SrSnZnSb2 [Cmc21, No. 36] by GGA-PBEsol → formation enthalpy -0.41 eV per atom
LaRh2Si2N [I4/mmm, No. 139] by rev-vdW-DF2 (remark: doubtful: it includes the strain energy of another functional's geometry) → formation enthalpy -1.18 eV per atom
HfIr2 [Cmmm, No. 65] by r2SCAN+rVV10 → formation enthalpy -0.92 eV per atom
lithium hexafluoroantimonate [Fm-3m, No. 225] by r2SCAN+D3(BJ)-ATM → formation enthalpy -2.73 eV per atom
half-Heusler ZrIrAs by PET-OMat-S (machine-learned potential) → formation enthalpy -0.92 eV per atom
WAu3 [P63/mmc] by HSE → formation enthalpy 0.65 eV per atom
Y2TeS [R-3m, No. 166] by optB88-vdW → formation enthalpy -1.84 eV per atom
ScAl5N6 [P31m] by LDA → formation enthalpy -1.74 eV per atom
YTlGeCl6 [P312] by LDA → formation enthalpy -1.69 eV per atom
KSbTe2 [P4mm] by HSE → formation enthalpy -0.46 eV per atom
HfZnAl2 [P4/mmm, No. 123] by LDA → formation enthalpy -0.42 eV per atom
MgBeCd4Se2Te4 [C2, No. 5] by r²SCAN → formation enthalpy -0.69 eV per atom